Bi2GeSe4 [R3m], (10-14) surface by r²SCAN+rVV10 (remark: may be polar) -> surface energy 0.50 J/m²
Hg2CdSe2S (100) [Cmc21, no. 36] by r²SCAN+rVV10 -> surface energy 0.28 J/m²
HfTiN2 (10-14) [R-3m, no. 166] by DFT (r2SCAN) -> surface energy 1.56 J/m²
Ba2SiSe4 (001) [P21/m, no. 11] by DFT (r2SCAN) -> surface energy 0.36 J/m²
Bi3NbO7 [P-1], (01-1) surface by r²SCAN+rVV10 -> surface energy 0.65 J/m²
Hf2Ni2Si3 (010) [C2/m, no. 12], nonmagnetic calculation by DFT (r2SCAN) -> surface energy 1.76 J/m²
Cu2HfGa [P63/mmc], (11-20) surface by DFT (r2SCAN) -> surface energy 1.93 J/m²
Ti7Al6 (20-25) [R-3m, no. 166] by DFT (r2SCAN) -> surface energy 1.75 J/m²
TlIn5S7 [P21/m], (001) surface by r²SCAN+rVV10 -> surface energy 0.39 J/m²
Li4SrPt (101) [Pmma, no. 51] by DFT (r2SCAN) -> surface energy 0.46 J/m²
ScFe6Ge6 (20-21) [P6/mmm, no. 191] by DFT (r2SCAN) -> surface energy 1.48 J/m²
La2Rh2Sn (101) [C2/c, no. 15] by DFT (r2SCAN) -> surface energy 0.93 J/m²
Ag3SnTe3 [R-3], (2-1-16) surface by DFT (r2SCAN) -> surface energy 0.27 J/m²
Zn5Se4S (130) [I-4, no. 82] by DFT (r2SCAN) -> surface energy 0.60 J/m²
TaNbO4 [C2/m], (010) surface by DFT (r2SCAN) -> surface energy 1.12 J/m²
HoAu3Ga7 [R-3c], (11-20) surface by r²SCAN+rVV10 -> surface energy 1.20 J/m²